First-principles data

the product complex of the gas-phase abstraction Ru(Me-amd)2(CO)2 + OH → Ru(CH3NC(CH2)NCH3)(Me-amd)(CO)2 + H2O, doublet; Me-amd: N,N'-dimethylacetamidinate | ωB97X-D3(BJ) | C-H distance (bond that the reaction breaks) 3.54 Å | C-H Mayer bond order (bond that the reaction breaks) 0.00 | O-H distance (bond that the reaction forms) 0.98 Å | O-H Mayer bond order (bond that the reaction forms) 0.99
transition state of the gas-phase abstraction Sc(acac)3 + OH → Sc(CH3C(O)CHC(CH2)O)(acac)2 + H2O, doublet path; acac: acetylacetonate | ωB97X-D3(BJ) | C-H distance (breaking bond) 1.22 Å | C-H Mayer bond order (breaking bond) 0.67 | O-H distance (forming bond) 1.32 Å | O-H Mayer bond order (forming bond) 0.36
reactant complex of the gas-phase abstraction Ti(CH3CH(CH3)O)4 + CH3 → Ti(CH3CH(CH3)O)3(CH3C(CH3)O) + CH4, doublet | ωB97X-D3(BJ) | C-H distance (bond that the reaction breaks) 1.11 Å | C-H Mayer bond order (bond that the reaction breaks) 0.92 | C-H distance (bond that the reaction forms) 2.79 Å | C-H Mayer bond order (bond that the reaction forms) 0.02
W(CH3)6···CH3 pre-reaction complex for gas-phase abstraction leading to W(CH2)(CH3)5 + CH4, doublet | ωB97X-D3(BJ) | C-H distance (bond that the reaction breaks) 1.10 Å | C-H Mayer bond order (bond that the reaction breaks) 0.95 | C-H distance (bond that the reaction forms) 2.85 Å | C-H Mayer bond order (bond that the reaction forms) 0.00
gas-phase abstraction Ta((CH3)3CN)(N(CH3)2)3 + CH3 → Ta(CH3C(CH2)(CH3)N)(N(CH3)2)3 + CH4 | ωB97X-D3(BJ) | C-H distance (reacting bond in the first reactant) 1.10 Å | C-H Mayer bond order (reacting bond in the first reactant) 0.96 | Hirshfeld charge on the Ta in the first reactant 0.67 e | Hirshfeld charge on the C at the reaction site in the first reactant -0.12 e
Al(CH3)3···CF3 pre-reaction complex for gas-phase abstraction leading to Al(CH2)(CH3)2 + CHF3, doublet | ωB97X-D3(BJ) | C-H distance (bond that the reaction breaks) 1.10 Å | C-H Mayer bond order (bond that the reaction breaks) 0.93 | C-H distance (bond that the reaction forms) 3.39 Å | C-H Mayer bond order (bond that the reaction forms) 0.00
reactant adduct of the vapor-phase abstraction step Al(C2H5)3 + Cl → Al(CH3CH)(C2H5)2 + HCl, doublet | ωB97X-D3(BJ) | C-H distance (bond that the reaction breaks) 1.10 Å | C-H Mayer bond order (bond that the reaction breaks) 0.92 | Cl-H distance (bond that the reaction forms) 3.15 Å | Cl-H Mayer bond order (bond that the reaction forms) 0.00
reactant complex of the gas-phase abstraction Sc(Me-amd)3 + H → Sc(CH3NC(CH2)NCH3)(Me-amd)2 + H2, doublet; Me-amd: N,N'-dimethylacetamidinate | ωB97X-D3(BJ) | C-H distance (bond that the reaction breaks) 1.10 Å | C-H Mayer bond order (bond that the reaction breaks) 0.94 | H-H distance (bond that the reaction forms) 2.93 Å | H-H Mayer bond order (bond that the reaction forms) 0.00
reactant complex of the gas-phase abstraction Al(CH3CH(CH3)O)(CH3)2 + Cl → Al(CH3CH(CH3)O)(CH2)(CH3) + HCl, doublet | ωB97X-D3(BJ) | C-H distance (bond that the reaction breaks) 1.09 Å | C-H Mayer bond order (bond that the reaction breaks) 0.94 | Cl-H distance (bond that the reaction forms) 3.29 Å | Cl-H Mayer bond order (bond that the reaction forms) 0.00
transition state of the gas-phase abstraction Sc(Me-amd)3 + CH3 → Sc(CH3NC(CH3)NCH2)(Me-amd)2 + CH4, doublet path; Me-amd: N,N'-dimethylacetamidinate | ωB97X-D3(BJ) | C-H distance (breaking bond) 1.26 Å | C-H Mayer bond order (breaking bond) 0.61 | C-H distance (forming bond) 1.48 Å | C-H Mayer bond order (forming bond) 0.42
the reactant complex of the gas-phase abstraction Rh(EtCp)(cod) + CH3 → Rh(cyclo[C(CHCH3)CHCHCHCH])(cod) + CH4, doublet; cod: 1,5-cyclooctadiene | ωB97X-D3(BJ) | C-H distance (bond that the reaction breaks) 1.10 Å | C-H Mayer bond order (bond that the reaction breaks) 0.93 | C-H distance (bond that the reaction forms) 2.98 Å | C-H Mayer bond order (bond that the reaction forms) 0.00
transition state of the gas-phase abstraction Mo(PhMe)2 + OH → Mo(cyclo[C(CH2)CHCHCHCHCH])(PhMe) + H2O, doublet path | ωB97X-D3(BJ) | C-H distance (breaking bond) 1.27 Å | C-H Mayer bond order (breaking bond) 0.63 | O-H distance (forming bond) 1.39 Å | O-H Mayer bond order (forming bond) 0.38